DFT results

MACE-MPA-0 (machine-learned potential) gives BaSrAl4O4Se4 [C222, No. 21] an E_f of -2.01 eV/atom.
optPBE-vdW gives KAlSe2 [I4/mcm, No. 140] an E_f of -1.21 eV/atom.
DFT (PBEsol) gives Mo5Mn3 [P4/mmm, No. 123] an E_f of 0.15 eV/atom.
r2SCAN meta-GGA predicts that Li4SrAs2 [R-3m, No. 166] has an E_f of -1.02 eV/atom.
DFT-LDA predicts that TaRuNi4 [F-43m, No. 216] (remark: doubtful: it includes the strain energy of another functional's geometry) has an E_f of -0.20 eV/atom.
HSE06 hybrid DFT predicts that Pt4PdNi5 [P4/mmm] (remark: doubtful: it includes the strain energy of another functional's geometry) has an E_f of -0.29 eV/atom.
DFT (PBEsol) predicts that Mn2Hg2SeTe3 [P3m1, No. 156] has an E_f of -0.01 eV/atom.
HSE06 hybrid DFT gives A15 Mo3Pt [Pm-3n] an E_f of -0.06 eV/atom.
r2SCAN+rVV10 predicts that Zr2TiS6 [P-31m, No. 162] has an E_f of -1.75 eV/atom.
PET-OMat-S (machine-learned potential) gives CoPd2NiGe8 [C2, No. 5] an E_f of -0.17 eV/atom.
PET-OMat-S (machine-learned potential) gives Zn3GeS2Se2 [Cmmm, No. 65] an E_f of -0.37 eV/atom.
r2SCAN+rVV10 predicts that Tl2MgFCl3 [Immm, No. 71] (remark: doubtful: it includes the strain energy of another functional's geometry) has an E_f of -1.96 eV/atom.
DFT (PBEsol) gives Mg2Zn4SSe5 [Cm, No. 8] an E_f of -0.87 eV/atom.
PET-OMat-S (machine-learned potential) predicts that Sc3AgZn2 [P-3m1, No. 164] has an E_f of -0.35 eV/atom.
r2SCAN meta-GGA predicts that SrMg2P2O8 [R-3, No. 148] has an E_f of -2.99 eV/atom.
N12 predicts that Hg6SSe2Te3 [Pmm2, No. 25] has an E_f of -0.13 eV/atom.